Computed values

[ωB97M-V/SMD//B3LYP-D4 with 12 explicit outer waters and a learned potential's vibrations] aqueous conversion of [Ag(C5H7O2)(H2O)2] (T-shaped, singlet, ligand bound by 1 C) to [Ag(C5H7O2)(H2O)] (linear, singlet, ligand bound by 1 C), balanced by liquid water; ligand, in any protonation state: acetylacetonate (remark: not checked against measurements; unsure by about 10 kJ/mol): standard Gibbs energy change at 25 °C = 9.0 kJ/mol
[DFT (r2SCAN)] O-doped Σ19(331)[1-10] symmetric tilt GB of fcc Cu, energetically preferred site, 1.11 nm² of boundary area per solute atom: shortest O-Cu distance from the solute = 2.01 Å, Bader charge of the O solute = -1.11 e, Voronoi volume of the O solute = 9.2 Å³
[PBEsol on HSE06 geometries] beta-Si3N4 (P63/m), Au on Si's site, charge -2, spin 1/2, about C1 symmetry: net spin on all the Au atoms = 0.42 electrons, net spin on all the N atoms = 0.52 electrons, net spin on all the Si atoms = 0.05 electrons
[PBEsol ΔSCF on r2SCAN geometries] m-ZrO2(010) with TiN(001) top and bottom electrodes and 5.5 additional O atoms per nm², Zr atom (bonded to 6 O at 2.05 to 2.15 Å; 3.5 Å from the defect's centre; 3.4 Å into the monoclinic ZrO2(010) from the electrode's outer plane) at La on Zr's site (2.8 Å into the monoclinic ZrO2(010) from the electrode's outer plane) in a stack (remark: atoms' shifts narrowly missed their lab check; one small model of the interface; includes a wider rearrangement of the stack; a final state screened by an electron from the metal, up to 1 eV under the poorly screened one; the oxide's binding energies are probably too high): difference of the Zr 3d binding energy from that of gaseous ZrF4 (the solid's counted from the Fermi level, and the gas's from the vacuum level) = -9.13 eV
[a collision-limit estimate on ωB97M-V//PBE0-D3(BJ)] gas-phase reaction Ga(NH2) → Ga + NH2 (remark: not checked against measurements): log10 of an upper bound on the high-pressure rate constant in s⁻¹ (200 °C) = -23.7, log10 of an upper bound on the high-pressure rate constant in s⁻¹ (300 °C) = -16.8, log10 of an upper bound on the high-pressure rate constant in s⁻¹ (400 °C) = -12.0
[r2SCAN on r2SCAN+rVV10 geometries] Si substituting for Hf at the 180° domain wall on (100) in ferroelectric orthorhombic (Pca2_1) HfO2, tetragonal mode preserved across the wall, polar layers in registry, charge state 0, defect at (0.5, 0, 0.5) in the nonpolar parent cell, one defect per 51 Å² of wall (remark: not checked against measurements): size of its energy difference between the two domains = 0.000 eV
[DFT (PBEsol)] Mo (molybdenum) (Im-3m, no. 229), Co impurity on the (110) surface, substitutional Co on a step-edge Mo site of unreconstructed vicinal (5 4 -1), 11.5 Å wide terraces, one Co every 8.1 Å along the [1-11] step direction (remark: converged only to about 0.04 eV): change in the work function from the clean surface's = -0.01 eV
[DD-PBE0 on r2SCAN+rVV10 geometries] perovskite gadolinium scandium oxide (remark: 4f levels left out): calculated band gap = 6.63 eV
[B2GP-PLYP-D3(BJ)//ωB97X-D3(BJ)] gas-phase dissociative ionization e⁻ + AlMe3(C2H4) → AlMe3 + C2H4⁺ + 2 e⁻ (remark: not checked against measurements): thermochemical threshold energy at 0 K = 10.56 eV
[r2SCAN+rVV10//rev-vdW-DF2] cubic titanous fluoride (remark: open d shells are described poorly without a U; only collinear orders in a small cell were searched): net magnetic moment per formula unit = 1 μB, largest atomic moment = 0.91 μB
[r2SCAN-D4/SMD//B3LYP-D4] the aqueous cleavage of the Ga-P bond of Ga(OH)2(H2O)-PH2 (a cluster model of GaP) by HF, 1 further explicit water, etchant at 1 mol/L, a path on which the metal first binds the new group (remark: this method missed its lab check; in ωB97M-V/SMD it lies below a neighboring minimum, so is no barrier from that side; includes the metal's uptake of water; the metal may hold too few waters): Gibbs energy of the third transition state relative to the separated reactants (Ga-P breaks, 25 °C) = -15.8 kJ/mol
[ωB97M-V/SMD//B3LYP-D4] first transition state in the aqueous cleavage of the Si-Si bond of SiHF2-SiH3 (a cluster model of silicon) by HF2⁻, 3 further explicit waters, etchant at 1 mol/L, associative path; at this point: Si-F forms: Si-Si Wiberg bond order (bond to the leaving group) = 0.95, intrinsic atomic orbital charge on the central Si = 1.32 e, intrinsic atomic orbital charge on the leaving Si = 0.35 e, Si-F Wiberg bond order (forming bond) = 0.17
[optB88-vdW//rev-vdW-DF2] HCO adsorbed on Al-terminated Al3Ta(110) (remark: the same calculation in rev-vdW-DF2 missed its lab check): formation energy (against CH4(g), H2O(g) and H2(g)) = 1.40 eV
[ωB97X-D3(BJ)] gaseous TiCl(OH)⁺, doublet, cation of: chloro(hydroxo)titanium: Ti-Cl distance = 2.151 Å, Ti-O distance = 1.727 Å, Cl-Ti-O angle = 133 degrees
[r2SCAN-D4//PBE0-D3(BJ)] gas-phase reaction Rh(acac)3 + HF → RhF(acac)2 + Hacac, acac: acetylacetonato (remark: not checked against measurements): reaction enthalpy at 298 K = 153.7 kJ/mol
[DFT (PBEsol)] Si(100)-(2×1) with the dangling bond of each dimer atom saturated by H, band of the rock of CH3 bonded to Al (the 2nd highest in wavenumber of 3 such; 2 modes per cell) at the reacting site after the step Si-H* + AlMe3 → Si-AlMe2* + CH4, 1.2 nm² surface cell (remark: the product may have lower forms): harmonic wavenumber (intensity-weighted mean) = 627 cm-1
[r2SCAN+rVV10] Si:HfO2 in the antipolar Pbca phase, 6.25 cation% Si, film constrained in plane to the (001) net of the polar phase, biaxially strained by +2%, own lowest-energy orientation, alloy modeled by one Hf30Si2O64 SQS (remark: not checked against measurements): energy relative to the monoclinic film = 97.4 meV per formula unit
[r2SCAN+rVV10//PBE0-D3(BJ)] gas-phase reaction Hacac → CH3CCC(CH3)O + H2O, Hacac: acetylacetone (enol) (remark: the same calculation in ωB97M-V missed its lab check on main-group barriers): activation enthalpy at 298 K (one step) = 371.1 kJ/mol
[r2SCAN ΔSCF] amorphous In-Ga-Zn oxide (In:Ga:Zn = 1:1:2), In atom (with a share of the trapped electrons; neighbours O at 2.14, 2.17, 2.34 and 2.45 Å; nearest metal Zn at 2.62 Å; 1.8 Å from the defect) at an O vacancy (charge 0; the missing O was bonded to 2 In and 2 Zn; nearest metals Zn at 1.7 Å, In at 1.8 Å, In at 2.5 Å, Zn at 2.6 Å and Zn at 3.5 Å) (remark: not checked against measurements; a learned potential made the glass): core-level In 3d binding-energy shift (relative to its element's mean in the defect-free film) = -0.37 eV
[PBE0-D3(BJ)//ωB97X-D3(BJ)] dissociative ionization of gaseous TiF(NH2) by electron impact to give TiF + NH2⁺ + 2 e⁻ (remark: not checked against measurements): thermochemical threshold energy at 0 K = 15.00 eV
[DFT (r2SCAN)] charge-compensated Ba-doped HfO2, space group Pbcn (No. 60), 3.12% cation-site doping, 1.56% of O sites vacant, film constrained in plane to the (001) net of the polar phase, biaxially strained by 0%, own lowest-energy orientation, alloy modeled by one Hf31BaO63 SQS (remark: not checked against measurements): energy relative to the polar Pca21 film = 44.8 meV per formula unit
[HSE06 (relaxed in HSE06)] oxygen vacancy in amorphous In–Ga–Zn–O (In:Ga:Zn = 3:1:1), independent structural model 2 with 168 atoms (remark: a learned potential made the glass; not checked against measurements; the RPA puts such levels lower in energy): transition level below conduction band (+2/0, between each charge's most stable site) = -0.80 eV
[rev-vdW-DF2] CHOH on Al/Sc-terminated Al3Sc(111): shortest bond from adsorbate C to surface Al = 2.10 Å, shortest bond from adsorbate C to surface Sc = 2.29 Å, shortest bond from adsorbate O to surface Sc = 2.20 Å, C-H bond length within the adsorbate = 1.10 Å, C-O bond length within the adsorbate = 1.48 Å, O-H bond length within the adsorbate = 0.98 Å
[transition-state theory on HSE06-D3(BJ)//r2SCAN+rVV10] amorphous HfO2 with 6.7×10¹⁴ OH/cm², reaction O-[C3H9Si]* + HfI4 → O-HfI3* + [C3H9Si]I at a full inhibitor layer of (dimethylamino)trimethylsilane (bound by SiMe3(NMe2) + H* → SiC3H9* + C2H7N; 2.5 per nm²), in-plane cell area 1.19 nm², pressure of the gas 10 Pa (remark: not checked against measurements; from a constrained structure, not a true saddle; one patch of a glass that a learned potential made; with estimated vibrations): log10 of the net rate per site in s⁻¹, ignoring competing reactions (150 °C) = 1.4, log10 of the net rate per site in s⁻¹, ignoring competing reactions (250 °C) = 3.3, log10 of the net rate per site in s⁻¹, ignoring competing reactions (350 °C) = 2.9
[a collision-limit estimate on ωB97M-V//PBE0-D3(BJ)] gas-phase reaction Ta(NtBu)(NMe2)3 → Ta(NtBu)(NMe2)2 + NMe2 (remark: not checked against measurements): log10 of an upper bound on the high-pressure rate constant in s⁻¹ (200 °C) = -21.1, log10 of an upper bound on the high-pressure rate constant in s⁻¹ (300 °C) = -13.8, log10 of an upper bound on the high-pressure rate constant in s⁻¹ (400 °C) = -8.7
[DFT (r2SCAN)] CuAl2 (copper dialuminide) (I4/mcm, no. 140), unsupported Ø 0.48 nm nanowire with [001] axial orientation, made, wire stoichiometry Al4Cu2, 6 atoms in the 1D unit cell, temperature 300 K, axial current flow (remark: not checked against measurements; gapped, so only thermal carriers conduct and the value is very unsure): ballistic conductance = 0.641 G₀, ballistic conductance per cross-sectional area = 0.276 ×10¹⁵ S/m², ratio to the bulk's ballistic conductance per area = 0.248, ratio to the bulk's conductivity (at the same constant relaxation time) = 0.144
[r2SCAN+rVV10] hydrogenated amorphous carbon (a-C:H, 36 at.% H, C96H54 cell), one HF molecule, min.-energy site, 1 cell, d(center–nearest atom) = 2.6 Å in pristine glass, min. contact d(H···C) = 1.90 Å (remark: not checked against measurements; the glass is a bond-switching model): solution energy (from the free gas, negative if bound) = -0.62 eV, zero-point correction to the solution energy = 0.05 eV
[rev-vdW-DF2] I adlayer on the mixed Ni/Si-terminated NiSi(111) surface, supercell area of 1.16 nm²: work function (6.0 per nm²) = 4.83 eV, mean Bader charge per adsorbate (6.0 per nm²) = -0.33 e, work function (6.9 per nm²) = 4.84 eV, mean Bader charge per adsorbate (6.9 per nm²) = -0.31 e, work function (7.8 per nm²) = 5.00 eV, mean Bader charge per adsorbate (7.8 per nm²) = -0.29 e
[optB88-vdW//r2SCAN+rVV10] amorphous InGaZnO4 with 6.9×10¹⁴ OH/cm², reaction [C4H9S]* + Ru(tmm)(CO)3 → [C4H9S]Ru(tmm)(CO)2* + CO (Ru(tmm)(CO)3 = tricarbonyl(trimethylenemethane)ruthenium) at a full inhibitor layer of butanethiol (bound by BuSH + OH* → C4H9S* + H2O; 5.2 per nm²), surface cell area 1.16 nm² (remark: not checked against measurements; a higher saddle may lie on the way; from a constrained structure, not a true saddle; one patch of a glass that a learned potential made; the slab has a lower form): transition-state energy (relative to the separated reactants) = 2.11 eV, activation barrier (from the adsorbed state) = 2.85 eV
[DFT (r2SCAN)] ordered Hf0.5Zr0.5O2 (Pc, no. 7), Cu at the Hf position (CuHf), net spin moment: 3 μB for charge +2, 4 μB for charge +1, metastable defect configuration for charge +1 (remark: the same atoms are lower as another defect; one charge is never the lowest (negative U); one charge would lose its carrier to a band): mass-weighted displacement ΔQ between the charge states (+2/+1) = 9.61 amu^½ Å, largest displacement of an atom between the charge states (+2/+1) = 0.96 Å
[RPBE at r2SCAN's lattice] cubic diamond (carbon), H interstitial (H_i), +1 charge state, C1 symmetry, close to C2: mean distance from H to 2 C neighbours (for the defect's H, 96-site cell, one k-point) = 1.148 Å
[r2SCAN on r2SCAN+rVV10 geometries] amorphous SiOCN with 11% H (modelled as Si40O40N18C10H14), one Ne atom, at one cell's bottleneck, in a ring of 9 Si, 6 N and 3 O atoms, centred 1.61 Å from the nearest atom of the undisturbed glass, closest contact Ne to H 1.99 Å (remark: not checked against measurements; the glass is a bond-switching model): barrier to permeation (highest point of the easiest path through the glass, relative to the free gas) = 0.38 eV, barrier to diffusion (highest point of the easiest path through the glass, relative to the lowest site) = 0.44 eV